We ran DFT (PBEsol) on TlCu2Sr2 [No. 166] and found that its E_form is -0.12 eV/atom.